Calculations on a free-standing fluorite (Fm-3m) CeO<sub>2</sub>(111) slab with 5 cation layers (51 Å² surface cell, 3 HCl added to each of the top and bottom faces) with r2SCAN+rVV10 (remark: not checked against measurements) yield an effective coordination number (ECoN) of cation layer 1, counted from the surface (average of the two surfaces) of 7.0, an effective coordination number (ECoN) of cation layer 2, counted from the surface (average of the two surfaces) of 7.9 and an effective coordination number (ECoN) of cation layer 3, counted from the surface (average of the two surfaces) of 8.0.